Simulation summary

Q: What does r²SCAN give for Pr3Ag4Sn4 [Immm]?
A: The formation energy is -0.62 eV/atom.